First-principles data

monoclinic lithium holmium tetraphosphate in C2/c, #15 by r²SCAN shifted to the HSE06 gap (remark: 4f levels left out) -> onset of direct absorption at 1 per μm 8.63 eV, computed onset above band gap 0.54 eV, onset of direct absorption at 10 per μm 9.09 eV, direct absorption at 589 nm 0.00 per μm, efficiency of an ideal solar cell 0.5 μm thick by direct absorption 0.0 %
rhombohedral cesium cobalt plutonium chloride CsCo₂PuCl₈ in R32, #155 by r²SCAN+U+rVV10 shifted to the HSE06 gap -> onset of direct absorption at 1 per μm 3.59 eV, computed onset above band gap 0.25 eV, onset of direct absorption at 10 per μm 5.90 eV, direct absorption at 589 nm 0.00 per μm, efficiency of an ideal solar cell 0.5 μm thick by direct absorption 0.2 %
monoclinic C₁₄H₁₂CoN₄ in C2/c, #15 by r²SCAN+rVV10 shifted to the HSE06 gap -> onset of direct absorption at 1 per μm 3.78 eV, computed onset above band gap 0.02 eV, onset of direct absorption at 10 per μm 4.30 eV, direct absorption at 589 nm 0.00 per μm, efficiency of an ideal solar cell 0.5 μm thick by direct absorption 0.3 %
monoclinic sodium thallium beryllium fluoride NaTlBe₂F₆ in C2/c, #15 by r²SCAN shifted to the HSE06 gap -> onset of direct absorption at 1 per μm 6.79 eV, computed onset above band gap 0.25 eV, onset of direct absorption at 10 per μm 6.99 eV, direct absorption at 589 nm 0.00 per μm, efficiency of an ideal solar cell 0.5 μm thick by direct absorption 0.0 %
GeO2 in P6322 by r²SCAN shifted to the HSE06 gap -> onset of direct absorption at 1 per μm 6.09 eV, computed onset above band gap 0.73 eV, onset of direct absorption at 10 per μm 6.47 eV, direct absorption at 589 nm 0.00 per μm, efficiency of an ideal solar cell 0.5 μm thick by direct absorption 0.0 %
tetragonal strontium cadmium fluoride SrCdF₄ in I4₁/a, #88 by r²SCAN shifted to the HSE06 gap -> onset of direct absorption at 1 per μm 6.99 eV, computed onset above band gap 0.56 eV, onset of direct absorption at 10 per μm 7.36 eV, direct absorption at 589 nm 0.00 per μm, efficiency of an ideal solar cell 0.5 μm thick by direct absorption 0.0 %
Co3B7O13Cl in R3c by r²SCAN+U shifted to the HSE06 gap -> onset of direct absorption at 1 per μm 5.05 eV, computed onset above band gap 0.11 eV, onset of direct absorption at 10 per μm 6.13 eV, direct absorption at 589 nm 0.00 per μm, efficiency of an ideal solar cell 0.5 μm thick by direct absorption 0.0 %
rhombohedral cesium lithium lanthanum iodide CsLi₂LaI₆ in R3̄, #148 by r²SCAN shifted to the HSE06 gap+SOC -> onset of direct absorption at 1 per μm 4.43 eV, computed onset above band gap 0.49 eV, onset of direct absorption at 10 per μm 4.78 eV, direct absorption at 589 nm 0.00 per μm, efficiency of an ideal solar cell 0.5 μm thick by direct absorption 0.0 %
MgCl2·6H2O in C2/m by r²SCAN+rVV10 shifted to the HSE06 gap -> onset of direct absorption at 1 per μm 6.56 eV, computed onset above band gap 0.09 eV, onset of direct absorption at 10 per μm 7.46 eV, direct absorption at 589 nm 0.00 per μm, efficiency of an ideal solar cell 0.5 μm thick by direct absorption 0.0 %
CrOBr in Pmmn by r²SCAN+U+rVV10 shifted to the HSE06 gap -> onset of direct absorption at 1 per μm 3.03 eV, computed onset above band gap 0.26 eV, onset of direct absorption at 10 per μm 3.70 eV, direct absorption at 589 nm 0.00 per μm, efficiency of an ideal solar cell 0.5 μm thick by direct absorption 3.7 %
orthorhombic C₈H₆N₂ in P2₁2₁2₁, #19 by r²SCAN+rVV10 shifted to the HSE06 gap -> onset of direct absorption at 1 per μm 3.71 eV, computed onset above band gap 0.10 eV, onset of direct absorption at 10 per μm 3.89 eV, direct absorption at 589 nm 0.00 per μm, efficiency of an ideal solar cell 0.5 μm thick by direct absorption 0.5 %
monoclinic Na₂Er₂B₂TeO₁₀ in P2₁/c, #14 by r²SCAN shifted to the HSE06 gap (remark: 4f levels left out) -> onset of direct absorption at 1 per μm 5.53 eV, computed onset above band gap 0.48 eV, onset of direct absorption at 10 per μm 5.94 eV, direct absorption at 589 nm 0.00 per μm, efficiency of an ideal solar cell 0.5 μm thick by direct absorption 0.0 %
hexagonal Tl₂TiGe₃O₉ in P6₃/m, #176 by r²SCAN shifted to the HSE06 gap -> onset of direct absorption at 1 per μm 4.18 eV, computed onset above band gap 0.17 eV, onset of direct absorption at 10 per μm 4.56 eV, direct absorption at 589 nm 0.00 per μm, efficiency of an ideal solar cell 0.5 μm thick by direct absorption 0.0 %
monoclinic potassium mercury tin oxide K₂HgSnO₄ in C2, #5 by r²SCAN shifted to the HSE06 gap -> onset of direct absorption at 1 per μm 3.33 eV, computed onset above band gap 0.61 eV, onset of direct absorption at 10 per μm 4.02 eV, direct absorption at 589 nm 0.00 per μm, efficiency of an ideal solar cell 0.5 μm thick by direct absorption 1.6 %
C6H10CuN2O6S in P-1 by r²SCAN+rVV10 shifted to the HSE06 gap -> onset of direct absorption at 1 per μm 4.05 eV, computed onset above band gap 0.46 eV, onset of direct absorption at 10 per μm 4.11 eV, direct absorption at 589 nm 0.00 per μm, efficiency of an ideal solar cell 0.5 μm thick by direct absorption 0.1 %
tetragonal thallium neptunium oxide Tl₂NpO₄ in I4/mmm, #139 by r²SCAN shifted to the HSE06 gap -> onset of direct absorption at 1 per μm 3.79 eV, computed onset above band gap 0.98 eV, onset of direct absorption at 10 per μm 3.95 eV, direct absorption at 589 nm 0.00 per μm, efficiency of an ideal solar cell 0.5 μm thick by direct absorption 0.8 %
triclinic Ca₄SiN₄ in P1̄, #2 by r²SCAN shifted to the HSE06 gap -> onset of direct absorption at 1 per μm 3.00 eV, computed onset above band gap 0.31 eV, onset of direct absorption at 10 per μm 3.40 eV, direct absorption at 589 nm 0.00 per μm, efficiency of an ideal solar cell 0.5 μm thick by direct absorption 4.3 %
CeMgCl6 in C2/m by r²SCAN+rVV10 shifted to the HSE06 gap -> onset of direct absorption at 1 per μm 2.94 eV, computed onset above band gap 0.16 eV, onset of direct absorption at 10 per μm 3.12 eV, direct absorption at 589 nm 0.00 per μm, efficiency of an ideal solar cell 0.5 μm thick by direct absorption 5.2 %
monoclinic rubidium silver cobalt bromide RbAgCoBr₄ in P2₁/m, #11 by r²SCAN+U+rVV10 shifted to the HSE06 gap -> onset of direct absorption at 1 per μm 3.77 eV, computed onset above band gap 0.20 eV, onset of direct absorption at 10 per μm 4.01 eV, direct absorption at 589 nm 0.00 per μm, efficiency of an ideal solar cell 0.5 μm thick by direct absorption 0.4 %
monoclinic potassium sodium zirconium fluoride KNa₂ZrF₈ in P2/m, #10 by r²SCAN shifted to the HSE06 gap -> onset of direct absorption at 1 per μm 4.24 eV, computed onset above band gap 0.00 eV, onset of direct absorption at 10 per μm 4.26 eV, direct absorption at 589 nm 0.00 per μm, efficiency of an ideal solar cell 0.5 μm thick by direct absorption 0.0 %
monoclinic magnesium metavanadate in C2/m, #12 by r²SCAN shifted to the HSE06 gap -> onset of direct absorption at 1 per μm 4.42 eV, computed onset above band gap 0.21 eV, onset of direct absorption at 10 per μm 4.64 eV, direct absorption at 589 nm 0.00 per μm, efficiency of an ideal solar cell 0.5 μm thick by direct absorption 0.0 %
orthorhombic K₃BrF₂ in Immm, #71 by r²SCAN+rVV10 shifted to the HSE06 gap -> onset of direct absorption at 1 per μm 6.18 eV, computed onset above band gap 0.16 eV, onset of direct absorption at 10 per μm 7.03 eV, direct absorption at 589 nm 0.00 per μm, efficiency of an ideal solar cell 0.5 μm thick by direct absorption 0.0 %
trigonal CsLiSeO₄ in P31c, #159 by r²SCAN shifted to the HSE06 gap -> onset of direct absorption at 1 per μm 7.03 eV, computed onset above band gap 0.88 eV, onset of direct absorption at 10 per μm 7.32 eV, direct absorption at 589 nm 0.00 per μm, efficiency of an ideal solar cell 0.5 μm thick by direct absorption 0.0 %
YMgNpO6 in P-31c by r²SCAN shifted to the HSE06 gap -> onset of direct absorption at 1 per μm 3.06 eV, computed onset above band gap 0.13 eV, onset of direct absorption at 10 per μm 4.13 eV, direct absorption at 589 nm 0.00 per μm, efficiency of an ideal solar cell 0.5 μm thick by direct absorption 3.6 %
rhombohedral lithium scandium neptunium oxide Li₂ScNpO₆ in R3, #146 by r²SCAN shifted to the HSE06 gap -> onset of direct absorption at 1 per μm 2.96 eV, computed onset above band gap 0.04 eV, onset of direct absorption at 10 per μm 3.99 eV, direct absorption at 589 nm 0.00 per μm, efficiency of an ideal solar cell 0.5 μm thick by direct absorption 4.3 %
C8H12Cl6N6O2Sn in P-1 by r²SCAN+rVV10 shifted to the HSE06 gap -> onset of direct absorption at 1 per μm 4.06 eV, computed onset above band gap 0.11 eV, onset of direct absorption at 10 per μm 4.41 eV, direct absorption at 589 nm 0.00 per μm, efficiency of an ideal solar cell 0.5 μm thick by direct absorption 0.0 %
triclinic K₄SnSiSe₆ in P1, #1 by r²SCAN+rVV10 shifted to the HSE06 gap -> onset of direct absorption at 1 per μm 2.96 eV, computed onset above band gap 0.11 eV, onset of direct absorption at 10 per μm 3.23 eV, direct absorption at 589 nm 0.00 per μm, efficiency of an ideal solar cell 0.5 μm thick by direct absorption 5.1 %
triclinic C₂₄H₂₂CuN₄O₁₀S₂ in P1̄, #2 by r²SCAN+rVV10 shifted to the HSE06 gap -> onset of direct absorption at 1 per μm 4.32 eV, computed onset above band gap 1.00 eV, onset of direct absorption at 10 per μm 4.40 eV, direct absorption at 589 nm 0.00 per μm, efficiency of an ideal solar cell 0.5 μm thick by direct absorption 0.1 %
orthorhombic Cs₂PbGeO₄ in Pmmn, #59 by r²SCAN shifted to the HSE06 gap+SOC -> onset of direct absorption at 1 per μm 4.10 eV, computed onset above band gap 0.32 eV, onset of direct absorption at 10 per μm 4.22 eV, direct absorption at 589 nm 0.00 per μm, efficiency of an ideal solar cell 0.5 μm thick by direct absorption 0.0 %
trigonal MgNi(OH)₂Cl₂ in P3m1, #156 by r²SCAN+U+rVV10 shifted to the HSE06 gap -> onset of direct absorption at 1 per μm 5.42 eV, computed onset above band gap 0.92 eV, onset of direct absorption at 10 per μm 5.48 eV, direct absorption at 589 nm 0.00 per μm, efficiency of an ideal solar cell 0.5 μm thick by direct absorption 0.0 %
triclinic C₁₄H₁₀O₅ in P1̄, #2 by r²SCAN+rVV10 shifted to the HSE06 gap -> onset of direct absorption at 1 per μm 4.02 eV, computed onset above band gap 0.05 eV, onset of direct absorption at 10 per μm 4.06 eV, direct absorption at 589 nm 0.00 per μm, efficiency of an ideal solar cell 0.5 μm thick by direct absorption 0.0 %
monoclinic yttrium bismuth indium oxide YBi₂InO₆ in P2₁/c, #14 by r²SCAN shifted to the HSE06 gap+SOC -> onset of direct absorption at 1 per μm 3.65 eV, computed onset above band gap 0.02 eV, onset of direct absorption at 10 per μm 3.92 eV, direct absorption at 589 nm 0.00 per μm, efficiency of an ideal solar cell 0.5 μm thick by direct absorption 0.7 %